Simulation summary

Crystal  Case  Theory  Remark  Result
a-Al2O3 with OH coverage of 7.2 nm⁻²  Al atom (bonded to 3 N, and to O of the surface) of intact adsorbed Al(NMe2)3, coverage 0.90 × 10¹⁴ cm⁻²  PBEsol ΔSCF on r²SCAN+rVV10 geometries  its lab check passed, but had no case like this; one small patch, and a learned potential made the glass; the surface is metastable, as it has a lower form; its calibration, in a metal, may not carry over; at best metastable, as a reacted form is lower; a bond of the surface opens  BE(Al 2p3/2) relative to E_vac of the surface prior to adsorption (single-line experimental calibration) 78.66 eV
single gas-phase pair of neutral Ti and Zr atoms  lowest-lying state found, central collision (b = 0), energy in the centre-of-mass frame  scalar-relativistic PBE0  not checked against measurements  minimum internuclear distance at a collision energy of 1 eV 1.676 angstrom; minimum internuclear distance at a collision energy of 3 eV 1.604 angstrom; minimum internuclear distance at a collision energy of 10 eV 1.459 angstrom; minimum internuclear distance at a collision energy of 30 eV 1.273 angstrom; minimum internuclear distance at a collision energy of 100 eV 1.030 angstrom; minimum internuclear distance at a collision energy of 300 eV 0.805 angstrom
P42/nmc-phase ZrO2 whose cation sites are 18.8% Bi and whose O sites are 4.69% vacant, the vacancies compensating the dopant  σ = 0, single SQS configuration, Zr26Bi6O61  DFT-LDA  the same calculation in r2SCAN+rVV10 missed its lab check; the cell is held, and may deform if free  direction-averaged clamped-strain static permittivity 43.0; smallest principal static relative permittivity, strain-clamped 38.0; ε_2^S (static, ε_1^S ≤ ε_2^S ≤ ε_3^S, principal values) 43.8; maximum principal value of the clamped static dielectric tensor (constant strain) 47.3
amorphous In-Ga-Zn oxide (In:Ga:Zn = 3:2:1)  In atom (bonded to 5 O; to 6 O without the defect; 2.33 Å from the defect) at an O vacancy (charge 0; the missing O was bonded to 3 In and 1 Ga; nearest metals In at 1.4 Å, Ga at 2.1 Å, In at 2.3 Å, In at 2.6 Å and Zn at 3.3 Å)  HSE06 on r²SCAN geometries  such values missed their lab check, which had only other elements; a learned potential made the glass; it may ionize in a larger cell  ¹¹⁵In quadrupolar coupling constant C_Q 213 MHz
single gas-phase pair of neutral He and Tl atoms  putative electronic ground state  scalar-relativistic r²SCAN  -  highest occupied orbital eigenvalue ε_H at 0.35 Å -5.13 eV; highest occupied orbital eigenvalue ε_H at 0.4 Å -5.08 eV; highest occupied orbital eigenvalue ε_H at 0.45 Å -5.05 eV; highest occupied orbital eigenvalue ε_H at 0.5 Å -5.03 eV; highest occupied orbital eigenvalue ε_H at 0.6 Å -4.96 eV; highest occupied orbital eigenvalue ε_H at 0.7 Å -4.51 eV
BF3 on dehydrated amorphous SiO2 with strained, exposed Si and 1.4 free OH/nm²  coverage 0.69 per nm², reacted: split into BF2 (on O) and F (on Si), 1 B-F bond opened  RPBE-D3//r²SCAN+rVV10  the same calculation in r2SCAN+rVV10 missed its lab check; one small patch, and a learned potential made the glass; the surface is metastable, as it has a lower form; other products may be lower  reactive adsorption energy relative to the gas-phase molecule (negative = exothermic) -2.88 eV
Ruddlesden-Popper Sr2TiO4 with 2 Hf for Ti in 4 formula units  lowest arrangement found, stress-free, space group P21/c  HSE06 on r²SCAN+rVV10 geometries  not checked against measurements  computed energy band gap 4.21 eV
the reaction Rh(EtCp)(cod)(g) + 39/2 HCHO(g) → Rh(s) + 39/2 CO(g) + 15 CH4(g)  cod: 1,5-cyclooctadiene  RPBE//rev-vdW-DF2  this method missed its lab check, putting depositions too far uphill  ΔE_rxn (electronic) -10.54 eV; reaction free energy ΔG(T = 200 °C, p_i = 1 bar for each gas) -20.74 eV; reaction free energy ΔG(T = 300 °C, p_i = 1 bar for each gas) -22.75 eV; reaction free energy ΔG(T = 400 °C, p_i = 1 bar for each gas) -24.72 eV
β-Si3N4  point defect C_i, charge 0, spin 1, about Cs symmetry, nucleus: N with 3 Si at 1.71 to 1.73 Å, 3.92 Å from the atom with the most spin  PBEsol on HSE06 geometries  -  a_iso(¹⁴N) 2.48 MHz; ¹⁴N dipolar HFCC A_dip (A∥ = A_iso + 2A_dip) 0.48 MHz; C_Q(¹⁴N) -2.20 MHz; spin-up minus spin-down electron count in the atom's Voronoi cell 0.017 electrons
bixbyite In2O3  point defect Y_In, charge +1, spin 1/2, on the In site with 6 O at a mean 2.19 Å, about C2 symmetry, nucleus: In with 6 O at 2.12 to 2.26 Å, 2.26 Å from the atom with the most spin, mean of 2 alike  r²SCAN on HSE06 geometries  the isotropic part lacks core polarization  ¹¹⁵In isotropic hyperfine constant -51.6 MHz; b(¹¹⁵In) (A∥ = a + 2b) -1.38 MHz
InGaZnO4 in the R3m structure with 11.1% Si occupancy of the Zn positions (dopant density 1.4×10²¹ cm⁻³)  crystal with separate Ga and Zn layers, neutral dopants in a periodic supercell, undoped r2SCAN lattice parameters, without SOC  TASK on r²SCAN geometries  the same calculation in HSE06 missed its lab check  Fermi level position above the VBM 4.429 eV; increase in the optical absorption threshold energy 1.763 eV; electron optical effective mass 0.642 m_0; ω_p (unscreened) 2.42 eV
gas-phase reaction BMe3(NH3) → BMe3 + NH3  -  a collision-limit estimate on PBE0-D3(BJ)  not checked against measurements  log10 k_∞ (s⁻¹), upper bound, 200 °C 12.1